Computed values

Formula & Case & Theory & Remark & Initial-state ΔBE(Ga 1s) vs. the Ga mean in the defect-free film [eV] & Initial-state Ga 1s core-level binding energy shift relative to the same atom in the defect-free structure [eV] \\
\hline
amorphous form of InGaZnO$_{4}$ & Ga atom (with a share of the trapped electrons; neighbours O at 1.86, 1.86 and 1.94 Å; nearest metal Ga at 2.46 Å; 3.51 Å from the defect) at an O vacancy holding one H (charge -1; as H on metal; the missing O was bonded to 2 In and 2 Zn; nearest metals In at 2.0 Å, Zn at 2.0 Å, In at 2.5 Å, Zn at 2.8 Å and Ga at 3.6 Å) & DFT-r2SCAN & not checked against measurements; a learned potential made the glass; it may ionize in a larger cell; metals trap two of the electrons, and in HSE06 such forms are almost never as stable as charge +1; without the cell's charged background, about 0.2 eV higher per unit of positive charge; with the core hole its sign may differ & -0.49 & -0.31 \\